DFT results

## MgTlBi (space group Pnma)
r2SCAN+rVV10 results
principal EFG component V_zz at the Mg site: 0.22 ×10²¹ V/m²
magnesium electric field gradient (EFG) asymmetry parameter: 0.56
size of the Mg NMR quadrupolar coupling C_Q: 1.06 MHz
highest pure quadrupole resonance frequency of magnesium: 0.300 MHz
principal EFG component V_zz at the Tl site: -2.10 ×10²¹ V/m²
thallium electric field gradient (EFG) asymmetry parameter: 0.49